DFT results

Calculations on oxygen vacancy in amorphous In–Ga–O (In:Ga = 1:5) (N = 180 atoms, sample 1, EF − E_CBM = 0, with respect to ½O2) with HISS (remark: a learned potential made the glass; not checked against measurements) yield an E_f + Em (lowest formation energy, long-range migration barrier), q = +2 of 5.60 eV.
Calculations on the gas-phase abstraction Ru(CH2CHCHCH2)(PhEt) + Cl → Ru(cyclo[C(CH2CH2)CHCHCHCHCH])(CH2CHCHCH2) + HCl (PhEt: ethylbenzene) with ωB97X-D3(BJ) yield a r(C–H) of the reacting bond in the first reactant of 1.10 Å, a C–H Mayer bond order in the first reactant (reacting bond) of 0.97, a Hirshfeld charge q_Ru in reactant 1 of 0.32 e and a q(C) at the reaction center of reactant 1 (Hirshfeld) of -0.12 e.